First-principles data

Ca2AgAu3Ge2S4Se4 (P2) by PET-MAD-S 1.6 (machine-learned potential) (remark: doubtful: the cell and its end members may not have kept one structure) → energy relative to the composition-weighted average of CaAu₂GeS₂Se₂ and CaAg₂GeS₂Se₂ in their C2 forms 6.837 meV per atom
AuAgCaGeS₂Se₂ (C2, #5) by PET-MAD-S 1.6 (machine-learned potential) (remark: doubtful: the cell and its end members may not have kept one structure) → energy relative to the composition-weighted average of CaAu₂GeS₂Se₂ and CaAg₂GeS₂Se₂ in their C2 forms 6.541 meV per atom